formula, space group, case, method, volume per atom [Å^3/atom]
MgCdInBi, "Pmmm, #47", -1.6% uniaxial strain parallel to [001], PBEsol, 24.7
Sr4P2ClBr, P2/m, -, r2SCAN+D3(BJ)-ATM, 30.5
TiTaGaC, "P-3m1, #164", -1.5% (0001) biaxial strain, HSE06, 13.5
ZrPtSSe3, "Pm, #6", -, rVV10, 23.1
ordered Mg0.25Cd0.75S0.5Se0.5, "R3m, #160", 6 GPa, vdW-DF3-opt1, 23.9
LaAl2B2, "P-3m1, #164", -, r²SCAN, 16.5
CdSn2I3Br3, "Cm, #8", -, r2SCAN+rVV10, 35.8
Zr4AgZn, P4/mmm, -, MACE-MPA-0 (machine-learned potential), 20.9